Computed values

formula  system  functional  net spin on the atom (in its Voronoi cell) [electrons]  net p spin on the atom (in its PAW sphere) [electrons]  net d spin on the atom (in its PAW sphere) [electrons]
diamond cubic Si  (Ge(Si)–C(i)) defect complex, charge -1, spin 1/2, about Cs symmetry, nucleus: Ge with 4 Si at 2.41 to 2.47 Å, part of the defect, 3.97 Å from the atom with the most spin  HSE  0.003  -0.001  0.001